When Ca2ScS3 in P-3m1 is calculated with PET-OMat-S (machine-learned potential), the lowest zone-centre optic mode frequency (negative when imaginary) is 132.4 cm^-1.

When In2Ga2As3Sb in P3m1 (+1% biaxial strain in the (0001) plane) is calculated with PBEsol, the lowest zone-centre optic mode frequency (negative when imaginary) is 28.26 cm^-1.

When IrTaSi in F4̄3m is calculated with PET-MAD-S 1.6 (machine-learned potential), the lowest zone-centre optic mode frequency (negative when imaginary) is 202.8 cm^-1, the mean κ_lat (T = 300 K) is 62.45 W/m-K and the lattice thermal conductivity (κxx + κyy + κzz)/3 at 300 K with one isotope per element is 62.98 W/m-K.

When Sc₆N₃S₂O in C2/m is calculated with r²SCAN, the lowest zone-centre optic mode frequency (negative when imaginary) is 138.9 cm^-1.